DFT results

Formula; Symmetry; Case; Functional; Remark; Result
Nb5B2As; Fmmm; -; r²SCAN+D3(BJ); -; density of states within about 0.4 eV of the Fermi level 0.271 states/eV per atom
InPd3La2Si4; P-4m2; -; GGA-PBEsol; -; density of states within about 0.4 eV of the Fermi level 0.343 states/eV per atom
CaAg2Ga; Pnma; -; GGA-PBEsol; -; density of states within about 0.4 eV of the Fermi level 0.361 states/eV per atom
Zr2V3Al; R-3m; -; HSEsol; -; density of states within about 0.4 eV of the Fermi level 1.169 states/eV per atom
ScAu4Zn3; P4/mmm; neutral Zn vacancy (site 3 of 3), 32-atom cell; GGA-PBEsol; -; density of states within about 0.4 eV of the Fermi level 0.375 states/eV per atom
Pd3Pt5; R-3m; neutral V_Pt (site 1 of 3), supercell of 32 atoms; vdW-DF-C09; -; density of states within about 0.4 eV of the Fermi level 1.605 states/eV per atom
RhNi5In3Sn3; Pmm2; -; vdW-DF3-opt2; -; density of states within about 0.4 eV of the Fermi level 0.512 states/eV per atom
Cr3Ge; Pm-3n; -; DFT-LDA; -; density of states within about 0.4 eV of the Fermi level 0.731 states/eV per atom
Mn; I-43m; Ag substituting for Mn (site 4 of 4), 1 in 29; r²SCAN; doubtful: the cells may be in different spin or electronic states, so their differences needn't come from the stated change; "density of states within about 0.4 eV of the Fermi level 0.744 states/eV per atom; net spin moment of the cell 30.02 μB"
Zr3SSe3Te2; P3m1; Sc_Zr (site 3 of 3), substitution level 1/12; optB88-vdW; -; density of states within about 0.4 eV of the Fermi level 0.213 states/eV per atom
Ca4Cu3Al; Pmm2; neutral Ca vacancy (next to 7 Cu), 32-atom cell; HSE; -; density of states within about 0.4 eV of the Fermi level 0.518 states/eV per atom
V5Ta; P2/m; -; r²SCAN; -; density of states within about 0.4 eV of the Fermi level 1.537 states/eV per atom
D022 TiAl3; I4/mmm; Sn substituting for Ti, 1 in 9; r²SCAN-L; -; density of states within about 0.4 eV of the Fermi level 0.424 states/eV per atom
Ag2Co3; P3m1; Pd_Ag (site 3 of 4), with 25% palladium; HSE; doubtful: the cell isn't fully relaxed; "density of states within about 0.4 eV of the Fermi level 0.300 states/eV per atom; spin polarisation near the Fermi level -23.22 %; net spin moment of the cell 12.93 μB; largest spin moment on one atom 2.280 μB"
ScMoCr4; F-43m; -; GGA-PBEsol; -; "density of states within about 0.4 eV of the Fermi level 0.784 states/eV per atom; shear modulus (Hill average) 80.17 GPa; Young's modulus (Hill average) 214.5 GPa; elastic constant C11 315.4 GPa; elastic constant C12 173.0 GPa; elastic constant C44 86.78 GPa"
Hf6C5; R-3m; Ti_Hf (site 2 of 3), substitution level 1/18; GGA-PBEsol; -; density of states within about 0.4 eV of the Fermi level 0.373 states/eV per atom
2H-NbS2; P63/mmc; -; HSEsol; -; density of states within about 0.4 eV of the Fermi level 0.612 states/eV per atom
Hf3In5; Cmmm; -; r²SCAN; -; density of states within about 0.4 eV of the Fermi level 0.480 states/eV per atom
CoCr3Nb2; R-3m; Fe_Co, substitution level 1/4; r²SCAN; doubtful: the cells may be in different spin or electronic states, so their differences needn't come from the stated change; "density of states within about 0.4 eV of the Fermi level 0.835 states/eV per atom; net spin moment of the cell 13.66 μB"
A15 Mo3Si; Pm-3n; In_Si, substitution level 1/8; GGA-PBEsol; -; density of states within about 0.4 eV of the Fermi level 0.491 states/eV per atom
Co7Ti4Ge6; Im-3m; neutral V_Co (4-fold site), supercell of 34 atoms; HSE; doubtful: the average over energy may be far from the value at the Fermi level itself, and can even change the other way; density of states within about 0.4 eV of the Fermi level 0.385 states/eV per atom
NbIr; P4/mmm; -; GGA-PBEsol; -; density of states within about 0.4 eV of the Fermi level 0.842 states/eV per atom
Hf4BN3; Pm-3m; neutral N_i, supercell of 32 atoms; optPBE-vdW; -; density of states within about 0.4 eV of the Fermi level 0.252 states/eV per atom
Y3SeS2; P-3m1; neutral V_Y (next to 3 S and 3 Se), supercell of 24 atoms; GGA-PBEsol; -; density of states within about 0.4 eV of the Fermi level 0.379 states/eV per atom